DFT results

[r²SCAN] Fe4VHf5 (space group P4/mmm, no. 123): average volume of hafnium atoms by Bader partitioning = 14.7 Å^3, average volume of vanadium atoms by Bader partitioning = 17.4 Å^3, average volume of iron atoms by Bader partitioning = 17.5 Å^3
[r²SCAN] Sc4SbAsTe2 (space group P2/m): average volume of scandium atoms by Bader partitioning = 12.1 Å^3, average volume of antimony atoms by Bader partitioning = 37.2 Å^3, average volume of arsenic atoms by Bader partitioning = 32.4 Å^3, average volume of tellurium atoms by Bader partitioning = 38.1 Å^3
[r²SCAN] Ir5Cr (space group Cmmm, no. 65): average volume of chromium atoms by Bader partitioning = 8.7 Å^3, average volume of iridium atoms by Bader partitioning = 15.0 Å^3
[r2SCAN+rVV10] TaHfSe4 (space group C2/m, no. 12): average volume of hafnium atoms by Bader partitioning = 12.9 Å^3, average volume of tantalum atoms by Bader partitioning = 13.7 Å^3, average volume of selenium atoms by Bader partitioning = 28.6 Å^3
[r²SCAN] Mn3CoN4 (space group I-42m, no. 121): average volume of cobalt atoms by Bader partitioning = 9.8 Å^3, average volume of manganese atoms by Bader partitioning = 9.4 Å^3, average volume of nitrogen atoms by Bader partitioning = 12.3 Å^3
[r²SCAN] Co2Ba6ON6 (space group R-3, no. 148): average volume of barium atoms by Bader partitioning = 26.5 Å^3, average volume of cobalt atoms by Bader partitioning = 14.6 Å^3, average volume of oxygen atoms by Bader partitioning = 15.4 Å^3, average volume of nitrogen atoms by Bader partitioning = 17.5 Å^3
[r²SCAN] TiLi5P3 (space group C2/c, no. 15): average volume of lithium atoms by Bader partitioning = 3.7 Å^3, average volume of titanium atoms by Bader partitioning = 11.5 Å^3, average volume of phosphorus atoms by Bader partitioning = 39.9 Å^3
[r²SCAN] YLa3S4 (space group C2/m, no. 12): average volume of lanthanum atoms by Bader partitioning = 22.7 Å^3, average volume of yttrium atoms by Bader partitioning = 15.6 Å^3, average volume of sulfur atoms by Bader partitioning = 27.8 Å^3
[r²SCAN] Pt6Ni5Co (space group Immm, no. 71): average volume of cobalt atoms by Bader partitioning = 9.7 Å^3, average volume of nickel atoms by Bader partitioning = 9.9 Å^3
[r²SCAN] AgCu4Pd (space group F-43m, no. 216): average volume of palladium atoms by Bader partitioning = 16.9 Å^3, average volume of copper atoms by Bader partitioning = 11.4 Å^3, average volume of silver atoms by Bader partitioning = 15.9 Å^3
[r2SCAN+U] MnFe3P4O16 (space group Pmn21, no. 31): average volume of manganese atoms by Bader partitioning = 8.4 Å^3, average volume of iron atoms by Bader partitioning = 7.9 Å^3, average volume of phosphorus atoms by Bader partitioning = 2.7 Å^3, average volume of oxygen atoms by Bader partitioning = 14.5 Å^3
[r²SCAN] TaTeO5 (space group P1): average volume of tantalum atoms by Bader partitioning = 9.4 Å^3, average volume of tellurium atoms by Bader partitioning = 11.3 Å^3, average volume of oxygen atoms by Bader partitioning = 13.2 Å^3